Calculated properties

Task: estimate the DFT-r2SCAN result for La2Y3Co intermetallic (space group No. 2).
Answer: partial DOS of La 5d states at EF per eV and La atom 0.96, partial DOS of La 4f states at EF per eV and La atom 0.098, partial DOS of Y 4d states at EF per eV and Y atom 0.72 and partial DOS of Co 3d states at EF per eV and Co atom 0.42

Task: estimate the DFT-r2SCAN result for Ca4MgGa2 intermetallic (space group No. 166).
Answer: CIE L* 74, a* (CIELAB colour) 4, b* (CIELAB color) -10 and CIELAB chroma C* 11